Calculated properties

Sr2OI2 (space group Ibam), sulfur replacing iodine, substituted fraction x = 1/12 by CAM-B3LYP (remark: doubtful) => calculated largest gap near EF 4.878 eV